DFT results

Task: estimate the r²SCAN+SOC result for Al1 Cu2 Ga2 Sc1 in Cccm, No. 66 (remark: doubtful: the cell and its end members may not have kept one structure).
Answer: mixing energy relative to ScCu2Al3 and ScCu2Ga3 in the P6/mmm structure -14.15 meV atom⁻¹

Task: estimate the PET-OMat-S (machine-learned potential) result for Al1 Cu4 Ga5 Sc2 in Cmmm, No. 65 (remark: doubtful: the cell and its end members may not have kept one structure).
Answer: mixing energy relative to ScCu2Al3 and ScCu2Ga3 in the P6/mmm structure -7.383 meV atom⁻¹

Q: What does mBEEF give for Sc2Cu4Al5Ga in Cmmm (remark: doubtful: it includes the strain energy of another functional's geometry)?
A: The mixing energy relative to ScCu2Al3 and ScCu2Ga3 in the P6/mmm structure is -8.055 meV atom⁻¹.